Task: estimate the r2SCAN meta-GGA result for rhenium substituting for manganese (ReMn) (10-fold site) in monoclinic MnRhBi3 [C2/m] (1/6 substitution) (remark: doubtful).
Answer: substitution energy 3.0 eV

Q: What does SCAN give for orthorhombic SnSi2Ge3C2 [Pmm2]?
A: The density of states within about 0.4 eV of the Fermi level is 0.272 states/eV per atom.

Task: estimate the r2SCAN meta-GGA result for a neutral nickel vacancy defect (Va_Ni) (next to 5 Si and 3 V) in rhombohedral VNi2Si3 [R3m] (supercell size: 24 atoms).
Answer: mean outward shift of the defect site's first shell of neighbours -0.135 Å and largest shift of a host atom 0.289 Å

Task: estimate the r2SCAN meta-GGA result for the (100) face of monoclinic CoCuAl [P21/m] (11.5 Å thick film).
Answer: calculated band gap 0.0 eV